PbGeAs2 (R3m, no. 160) / PBE+D3(BJ) / volume 30 Å^3/atom
scandium gallium aluminum nitride (Sc3GaAlN5) (I4mm, no. 107), ε_biax = -1.5% in the (001) plane / r²SCAN / electron effective mass 0.26 m_0
zinc-blende ZnS (F-43m, no. 216), at a pressure of 2 GPa / HSE06@PBE / calculated bandgap 3.3 eV; vs experiment: ZnS (β, F-43m) at ambient pressure: band gap 3.6 eV (0 K)
tantalum niobium phosphide (TaNb3P4) (R-3m, no. 166) / MACE-MPA-0 (machine-learned potential) / Hill-averaged shear modulus GH 81.44 GPa / Hill-averaged Young's modulus 207.9 GPa / elastic constant C11 252.9 GPa / elastic constant C12 75.87 GPa / elastic constant C13 128.1 GPa / elastic constant C33 227.6 GPa
SnWS3Se (P3m1, no. 156), ε_biax = +1% in the (0001) plane / PBE+D3(BJ) / E_strain 2.736 meV atom⁻¹ / mean in-plane normal stress in the tension-positive convention 2.264 GPa
PbSi3C2Ge2 (P3m1, no. 156) / GFN1-xTB (tight binding) (remark: without LO-TO splitting) / highest-frequency Γ mode without LO–TO splitting 720 cm⁻¹
WGeSiO6 (P2, no. 3), +2% equibiaxial strain in (001), other strain components zero / GGA-PBE / mean NN distance 1.715 Å / shortest Si–neighbor distance in the first coordination shell 1.646 Å / longest Si–X distance (X = first-shell neighbor) 1.649 Å
molybdenum oxide (Mo2O5) (Cmmm, no. 65) / DFT-LDA / volume 13 Å^3/atom